{"compound": "Pb3HgS4", "space_group": "P4/mmm, No. 123", "method": "PBEsol", "compression modulus [GPa]": 61}
{"compound": "La3Zn2Ge", "space_group": "P4/mmm, No. 123", "method": "PBEsol", "compression modulus [GPa]": 55}
{"compound": "MgZn5O6", "space_group": "P31m, No. 157", "method": "rigid-ion Morse (force field)", "compression modulus [GPa]": 145}
{"compound": "ordered Ga0.25Al0.75P0.25Sb0.75", "space_group": "Pm, No. 6", "method": "PET-OMAD-S (machine-learned potential)", "compression modulus [GPa]": 56}
{"compound": "MgSi2O5", "space_group": "Cmcm", "method": "rigid-ion Morse (force field)", "remark": "doubtful: it relaxed to a cell whose proportions differ from the given one's by over 8%", "compression modulus [GPa]": 151}
{"compound": "Sc2HfLi", "space_group": "P4/mmm", "method": "PBEsol", "compression modulus [GPa]": 41}
{"compound": "LaAg4In2", "space_group": "I4/mmm, No. 139", "method": "PBEsol", "compression modulus [GPa]": 87}
{"compound": "LaRuC2", "space_group": "Cmcm, No. 63", "method": "PET-OMat-S (machine-learned potential)", "compression modulus [GPa]": 140}
{"compound": "TaZrWMo", "space_group": "F-43m, No. 216", "method": "r2SCAN", "compression modulus [GPa]": 204}
{"compound": "ScNbRu4", "space_group": "F-43m", "method": "HSE06", "compression modulus [GPa]": 251}
{"compound": "Ga2BAlN3As", "space_group": "Pm, No. 6", "method": "HSE06", "compression modulus [GPa]": 175}
{"compound": "MgZrIrAl", "space_group": "F-43m, No. 216", "method": "PBEsol", "compression modulus [GPa]": 150}
{"compound": "CrGe2", "space_group": "I4/mmm, No. 139", "method": "SevenNet-0 (machine-learned potential)", "compression modulus [GPa]": 84}
{"compound": "CoGaGe", "space_group": "F-43m", "method": "SevenNet-l3i5 (machine-learned potential)", "compression modulus [GPa]": 109}
{"compound": "Sr4As2N", "space_group": "I4/mmm, No. 139", "method": "PBEsol", "compression modulus [GPa]": 46}
{"compound": "GeSi2", "space_group": "I-4m2, No. 119", "method": "PET-OMAD-S (machine-learned potential)", "compression modulus [GPa]": 81}
{"compound": "Mn5Co", "space_group": "P-62m, No. 189", "method": "MACE-MPA-0 (machine-learned potential)", "compression modulus [GPa]": 182}
{"compound": "Y6MoO12", "space_group": "R-3", "method": "PET-MAD-S 1.6 (machine-learned potential)", "compression modulus [GPa]": 148}
{"compound": "AlPS2Se2", "space_group": "P1, No. 1", "method": "PBEsol", "compression modulus [GPa]": 23}
{"compound": "K2LiAs", "space_group": "R3m, No. 160", "method": "PET-MAD-S 1.6 (machine-learned potential)", "compression modulus [GPa]": 13}
{"compound": "Sr2CuPdCl8", "space_group": "Fmmm, No. 69", "method": "PET-OMat-S+D3(BJ) (machine-learned potential)", "remark": "not the ground state", "compression modulus [GPa]": 38}
{"compound": "K2Na2MgZn3P4", "space_group": "Fmm2", "method": "HSE06", "compression modulus [GPa]": 30}
{"compound": "Cu2HgSiS4", "space_group": "I-42m, No. 121", "method": "LDA", "compression modulus [GPa]": 94}
{"compound": "Co6Zn3Si2Ge", "space_group": "Cmmm", "method": "HSE06", "compression modulus [GPa]": 203}
{"compound": "Pt2RhAuZn2", "space_group": "I4/mmm", "method": "PET-OMAD-S (machine-learned potential)", "compression modulus [GPa]": 195}
{"compound": "ScIrFeGa", "space_group": "F-43m, No. 216", "method": "MACE-MPA-0 (machine-learned potential)", "compression modulus [GPa]": 145}
{"compound": "LaCuHfS4", "space_group": "Imma, No. 74", "method": "PET-OMAD-S (machine-learned potential)", "compression modulus [GPa]": 64}
{"compound": "CoPdNi2In", "space_group": "P3m1, No. 156", "method": "PET-OMat-S (machine-learned potential)", "compression modulus [GPa]": 129}
{"compound": "ScCuSSe", "space_group": "C2/m, No. 12", "method": "PBEsol", "compression modulus [GPa]": 70}
{"compound": "Ca3InPd4", "space_group": "Im-3m, No. 229", "method": "PET-OMAD-S (machine-learned potential)", "compression modulus [GPa]": 75}
{"compound": "RbSbCl3F", "space_group": "P1, No. 1", "method": "PBEsol", "compression modulus [GPa]": 11}
{"compound": "Ti3VC3N", "space_group": "R3m, No. 160", "method": "PBEsol", "compression modulus [GPa]": 291}